First-principles data

compound, space group, system, theory, remark, ΔE_f [eV]
Ni1 Pt9 Ta2, P4/mmm, "neutral Ta-on-Pt antisite (Ta_Pt) (site 1 of 4), 24-atom cell, from the pure elements", GAM, doubtful: it includes the strain energy of another functional's geometry, -1.0
Ni1 Pt2 Zn1, P4/mmm, "neutral interstitial H (H_i), 32-atom cell, from the pure elements", MS1, doubtful: it includes the strain energy of another functional's geometry, -0.5
Ni2Cu7, P-31m, "neutral Ni-on-Cu antisite (next to 6 Cu and 6 Ni), 27-atom cell, Ni-rich", SevenNet-l3i5 (machine-learned potential), -, 0.0
Au1 Ga1 Sc1, P-6m2, "neutral Sc vacancy defect (Vac_Sc) (site 1 of 2), 36-atom cell, from the pure elements", SevenNet-0 (machine-learned potential), -, 1.9
Y8As4PSe3, R-3m, "neutral As interstitial, 32-atom cell, from the pure elements", LDA, doubtful: it includes the strain energy of another functional's geometry, 2.5
Ga1 Ru1 Sc1, P-62m, "neutral Ga vacancy defect (Vac_Ga) (next to 6 Ru and 3 Sc), 27-atom cell, from the pure elements", HSE06, doubtful: it includes the strain energy of another functional's geometry, 3.5
Bi1 La1 Te1 Y1, R3m, "neutral Bi-on-Y antisite (Bi_Y), 52-atom cell, from the pure elements", HSE06, doubtful: it includes the strain energy of another functional's geometry, 3.0
Hf4SSe7, Pm, "neutral Se vacancy (site 3 of 7), 24-atom cell, from the pure elements", rVV10, doubtful, 3.7
MgZn2O3, Pmn21, "neutral Mg-on-Zn antisite (site 2 of 2), 48-atom cell, from the pure elements", PBEsol, -, -2.3
Al1 Ga3 P3 Sb1, Amm2, "neutral Ga-on-Al antisite (Ga_Al), 32-atom cell, from the pure elements", r2SCAN+D4, -, 0.2
ScSbSe2Te, P1, "neutral Se interstitial, 40-atom cell, from the pure elements", rVV10, -, 1.1
Ge4 Ir1 Pt3, Pm, "neutral Ir vacancy defect (Vac_Ir), 32-atom cell, from the pure elements", r2SCAN+D3(BJ)-ATM+SOC, doubtful: it includes the strain energy of another functional's geometry, 1.0
Ag1 Au1 Pd2 Sn4, P2/m, "neutral Au-on-Sn antisite (Au_Sn) (next to 1 Ag, 2 Au and 3 Pd), 32-atom cell, from the pure elements", PET-OMAD-S (machine-learned potential), -, 1.0
Nb1 P1 V1, P31m, "neutral Nb vacancy defect (Va_Nb), 27-atom cell, from the pure elements", TM, doubtful: it includes the strain energy of another functional's geometry, 3.4
MgNbRuIr, F-43m, "neutral Ru vacancy, 32-atom cell, from the pure elements", HSE06, doubtful: it includes the strain energy of another functional's geometry, 2.3
Al1 Ga5 P5 Sb1, Pmm2, "neutral Ga vacancy defect (Vac_Ga) (site 2 of 5), 24-atom cell, from the pure elements", PBEsol, doubtful, 4.1
Cu4 Ga2 Sc1 Zr1, P-6m2, "neutral Cu vacancy defect (Vac_Cu) (next to 4 Cu, 3 Ga, 3 Sc and 1 Zr), 32-atom cell, from the pure elements", r2SCAN, -, 1.0
Ga6 Hf1 Ti5, Immm, "neutral Ti vacancy defect (Vac_Ti) (site 1 of 3), 36-atom cell, from the pure elements", HSE06, doubtful: it includes the strain energy of another functional's geometry, 2.0
SrLaPt2P2, P63/mmc, "neutral Pt interstitial, 48-atom cell, from the pure elements", SOGGA, doubtful: it includes the strain energy of another functional's geometry, 0.8
Ag8Al3, C2/m, "neutral Ag vacancy (site 2 of 4), 33-atom cell, Al-rich", r2SCAN+SOC, doubtful: it includes the strain energy of another functional's geometry, 0.7
In2 Pd1, I4/mcm, "neutral In vacancy defect (Vac_In), 24-atom cell, In-rich", PBEsol, -, 1.3
Au5 Ca6 Cu1, Cmmm, "neutral Au vacancy defect (Vac_Au) (site 3 of 3), 36-atom cell, from the pure elements", PBEsol, -, 1.3
Al9 Cu1 Ni1 Pt4, Cm, "neutral Al vacancy defect (Vac_Al) (site 8 of 9), 45-atom cell, from the pure elements", PET-OMat-S (machine-learned potential), -, 2.0
CrVO4-type PVO4, -, "neutral vanadium vacancy defect (Va_V), 36-atom cell, from the pure elements", r2SCAN+D3(BJ)-ATM, not the ground state; doubtful: it includes the strain energy of another functional's geometry, 6.5